Q: What does BEEF-vdW give for a neutral interstitial H atom in YIr4Ge6 [I-42m] (33-atom supercell, elemental reference states) (remark: doubtful: it includes the strain energy of another functional's geometry)?
A: The energy of formation is 1.1 eV.